methylated a-SiO2 slab modeling SiOCH, bearing 2.8 Si-CH3 groups and 1.4 OH groups per nm², reaction Ru(C6H6)(chd) → Ru(C6H6)* + chd (with further changes of bonds; Ru(C6H6)(chd) = (benzene)(1,3-cyclohexadiene)ruthenium), A = 1.45 nm², P = 10 Pa by transition-state theory on ωB97M-V//r²SCAN+rVV10 (remark: r2SCAN+rVV10 missed its lab check on sticking probabilities; a lower path may exist; one patch of a glass that a learned potential made; other bonds change too; the slab may have a lower form; with estimated vibrations) → base-10 logarithm of the unimolecular rate constant from the adsorbed state in s⁻¹ at 250 °C -10.0
native copper oxide modeled as Cu2O(100) with 5.6 bridging OH nm⁻², reaction MoF6 → MoF5* + F*, A = 1.43 nm², P = 10 Pa by transition-state theory on rev-vdW-DF2//r²SCAN+rVV10 (remark: this method missed its lab check on sticking probabilities; a spin crossing wasn't calculated; a structure isn't fully relaxed; an electron probably moves on adsorption; the adsorbed molecule is an ion; with estimated vibrations) → base-10 logarithm of the unimolecular rate constant from the adsorbed state in s⁻¹ at 250 °C 3.1
bare Ru(0001), reaction [C4H9S]* + AlMe2(OiPr) → Me* + [C4H9S]AlMe(OiPr)* (AlMe2(OiPr) = isopropoxodimethylaluminium) at a full inhibitor layer of butanethiol (bound by BuSH → C4H9S* + ½ H2; 5.7 per nm²), less one molecule per cell,, 1.57 nm² cell, gas at 10 Pa by transition-state theory on rev-vdW-DF2//r²SCAN+rVV10 (remark: not checked against measurements; from a constrained structure, not a true saddle; the top may be a constrained point on the way into the layer; with estimated vibrations) → base-10 logarithm of the unimolecular rate constant from the adsorbed state in s⁻¹ at 250 °C 8.6
H-covered Si0.5Ge0.5(100)-(2×1) in which both atoms of every dimer carry one H each, reaction Ru(tmm)(CO)3 → Ru(tmm)(CO)2* + CO (Ru(tmm)(CO)3 = tricarbonyl(trimethylenemethane)ruthenium), A = 1.22 nm², P = 10 Pa by transition-state theory on HSE06-D3(BJ)//r²SCAN+rVV10 (remark: r2SCAN+rVV10 missed its lab check on sticking probabilities; one random arrangement of the alloy; with estimated vibrations) → base-10 logarithm of the unimolecular rate constant from the adsorbed state in s⁻¹ at 250 °C -5.7
amorphous Si3N4 with surface densities of 4.3 NH2 and 4.3 NH per nm², reaction [C2H3O2]* + Hf(MeCp)2Me(OMe) → Me* + [C2H3O2]Hf(MeCp)2(OMe) (Hf(MeCp)2Me(OMe) = methoxo(methyl)bis(methylcyclopentadienyl)hafnium) at a full inhibitor layer of acetic acid (bound by AcOH + NH2* → C2H3O2* + NH3; 4.3 per nm²), less one molecule per cell,, A = 1.16 nm², P = 10 Pa by transition-state theory on HSE06-D3(BJ)//r²SCAN+rVV10 (remark: not checked against measurements; an unconfirmed saddle; its edge-sharing tetrahedra may be unusually reactive; one patch of a glass that a learned potential made; the slab has a lower form; with estimated vibrations) → base-10 logarithm of the unimolecular rate constant from the adsorbed state in s⁻¹ at 250 °C -12.8
a-Al2O3 with an OH site density of 7.2 sites/nm², reaction [C2H5O]* + HfCl4 → Cl* + [C2H5O]HfCl3 at a full inhibitor layer of ethanol (bound by EtOH + OH* → C2H5O* + H2O; 5.4 per nm²), less one molecule per cell,, A = 1.11 nm², P = 10 Pa by transition-state theory on rev-vdW-DF2//r²SCAN+rVV10 (remark: not checked against measurements; from a constrained structure, not a true saddle; one patch of a glass that a learned potential made; the products lie above the transition state; the slab has a lower form; with estimated vibrations) → base-10 logarithm of the unimolecular rate constant from the adsorbed state in s⁻¹ at 250 °C 2.7
Si(100)-(2×1), with one H on each dimer atom, reaction AcOH → C2H4O2* (in which the surface's Si-Si bond parts; AcOH = acetic acid), 1.18 nm² cell, gas at 10 Pa by transition-state theory on optB88-vdW//r²SCAN+rVV10 (remark: r2SCAN+rVV10 missed its lab check on sticking probabilities; with estimated vibrations) → base-10 logarithm of the unimolecular rate constant from the adsorbed state in s⁻¹ at 250 °C -2.8
a-HfO2 with an OH site density of 6.7 sites/nm², reaction O-H* + Hf(NEtMe)4 → O-Hf(NEtMe)3* + HNEtMe (Hf(NEtMe)4 = tetrakis(ethylmethylamido)hafnium) at a full inhibitor layer of acetic acid (bound by AcOH + OH* → C2H3O2* + H2O; 6.7 per nm²), less one molecule per cell,, A = 1.19 nm², P = 10 Pa by transition-state theory on rev-vdW-DF2//r²SCAN+rVV10 (remark: not checked against measurements; a surface atom is drawn up, over an unknown barrier; crowded by its periodic images; from a constrained structure, not a true saddle; one patch of a glass that a learned potential made; the true top may be higher; with estimated vibrations) → base-10 logarithm of the unimolecular rate constant from the adsorbed state in s⁻¹ at 250 °C 3.8
clean TiN(100), reaction ZrCl4 → ZrCl3* + Cl* at a full inhibitor layer of butanethiol (bound by BuSH → C4H9S* + ½ H2; 5.6 per nm²), less one molecule per cell,, A = 1.78 nm², P = 10 Pa by transition-state theory on optB88-vdW//r²SCAN+rVV10 (remark: not checked against measurements; an unconfirmed saddle; its electronic state is in doubt; the inhibitors move aside, over an unknown barrier; the reference layer relaxed to a lower form; with estimated vibrations) → base-10 logarithm of the unimolecular rate constant from the adsorbed state in s⁻¹ at 250 °C -1.3
Mo (110), bare, reaction MoCp2H2 → C10H11Mo* + H* (by C-H scission; MoCp2H2 = bis(cyclopentadienyl)dihydridomolybdenum) at a full inhibitor layer of acetic acid (bound by AcOH → C2H3O* + O* + ½ H2; 3.9 per nm²), less one molecule per cell,, A = 1.54 nm², P = 10 Pa by transition-state theory on optB88-vdW//r²SCAN+rVV10 (remark: not checked against measurements; the inhibitors move aside, over an unknown barrier; with estimated vibrations) → base-10 logarithm of the unimolecular rate constant from the adsorbed state in s⁻¹ at 250 °C -3.1
bare Cu(111), reaction CoCp2 → Co(C5H5)* + C5H5* (CoCp2 = bis(cyclopentadienyl)cobalt), 0.88 nm² cell, gas at 10 Pa by transition-state theory on optB88-vdW//r²SCAN+rVV10 (remark: r2SCAN+rVV10 missed its lab check on sticking probabilities; a higher saddle may lie on the way; an unconfirmed saddle; with estimated vibrations) → base-10 logarithm of the unimolecular rate constant from the adsorbed state in s⁻¹ at 250 °C -2.8
W (110), bare, reaction HfCp(NMe2)3 → Hf(C5H5)(NMe2)2* + NMe2* (HfCp(NMe2)3 = (cyclopentadienyl)tris(dimethylamido)hafnium) at a full inhibitor layer of methanethiol (bound by MeSH → CH3S* + ½ H2; 8.1 per nm²), A = 1.48 nm², P = 10 Pa by transition-state theory on rev-vdW-DF2//r²SCAN+rVV10 (remark: not checked against measurements; a surface atom is drawn up, over an unknown barrier; from a constrained structure, not a true saddle; with estimated vibrations) → base-10 logarithm of the unimolecular rate constant from the adsorbed state in s⁻¹ at 250 °C -46.3
bare C54-phase TiSi2(001), reaction Ru(dmpd)2 → Ru(dmpd)* + dmpd* (with further changes of bonds; Ru(dmpd)2 = bis(2,4-dimethylpentadienyl)ruthenium), A = 1.57 nm², P = 10 Pa by transition-state theory on rev-vdW-DF2//r²SCAN+rVV10 (remark: this method missed its lab check on sticking probabilities; a higher saddle may lie on the way; crowded by its periodic images; includes a rearrangement of the surface; other bonds change too; the adsorbed molecule has a nearly broken bond; the saddle may be that of another motion; the slab has a lower form; with estimated vibrations) → base-10 logarithm of the unimolecular rate constant from the adsorbed state in s⁻¹ at 250 °C -4.4
amorphous MoO3 with 4.1 OH per nm² (a model of molybdenum's native oxide), reaction [C4H9O3P]H* + MoO2Cl2 → [C4H9O3P]MoO2Cl* + HCl at a full inhibitor layer of butylphosphonic acid (bound by BuPO3H2 + OH* → PC4H10O3* + H2O; 3.4 per nm²), less one molecule per cell,, 1.46 nm² cell, gas at 10 Pa by transition-state theory on HSE06-D3(BJ)//r²SCAN+rVV10 (remark: not checked against measurements; a structure isn't fully relaxed; from a constrained structure, not a true saddle; one patch of a glass that a learned potential made; the reference layer relaxed to a lower form; with estimated vibrations) → base-10 logarithm of the unimolecular rate constant from the adsorbed state in s⁻¹ at 400 °C 7.6
a-TiO2 with an OH site density of 4.1 sites/nm², reaction O-H* + Ru(tmm)(CO)3 → O-Ru(CO)3(tmm·H)* (Ru(tmm)(CO)3 = tricarbonyl(trimethylenemethane)ruthenium) at a full inhibitor layer of butanethiol (bound by BuSH + OH* → C4H9S* + H2O; 2.7 per nm²), less one molecule per cell,, A = 1.46 nm², P = 10 Pa by transition-state theory on optB88-vdW//r²SCAN+rVV10 (remark: not checked against measurements; one patch of a glass that a learned potential made; with estimated vibrations) → base-10 logarithm of the unimolecular rate constant from the adsorbed state in s⁻¹ at 250 °C 4.2
monoclinic ZrO2(-111), hydroxylated (4.5 bridging OH per nm²), reaction O-H* + Hf(MeCp)2Me2 → O-Hf(MeCp)Me2* + MeCpH (Hf(MeCp)2Me2 = dimethylbis(methylcyclopentadienyl)hafnium), A = 1.33 nm², P = 10 Pa by transition-state theory on HSE06-D3(BJ)//r²SCAN+rVV10 (remark: r2SCAN+rVV10 missed its lab check on sticking probabilities; a lower path may exist; with estimated vibrations) → base-10 logarithm of the unimolecular rate constant from the adsorbed state in s⁻¹ at 250 °C 1.9
amorphous WO3 surface bearing 4.1 OH groups per square nanometer, a model of the native oxide on W metal, reaction Ru(acac)2(CO)2 → Ru(acac)(CO)2* + acac* (Ru(acac)2(CO)2 = bis(acetylacetonato)dicarbonylruthenium), A = 1.46 nm², P = 10 Pa by transition-state theory on HSE06-D3(BJ)//r²SCAN+rVV10 (remark: r2SCAN+rVV10 missed its lab check on sticking probabilities; one patch of a glass that a learned potential made; with estimated vibrations) → base-10 logarithm of the unimolecular rate constant from the adsorbed state in s⁻¹ at 250 °C -8.1